Simulation summary

PBEsol predicts that a CuInP2S6-type monolayer of CuScP2Se6 (uniform polarization reversal at fixed lattice) (remark: not checked against measurements) has a switching barrier of 13.36 meV per 10-atom cell. LDA predicts that a CuGaP₂S₆ monolayer with the CuInP₂S₆ prototype structure (uniform polarization reversal at fixed lattice) (remark: not checked against measurements) has a switching barrier of 165.51 meV per 10-atom cell.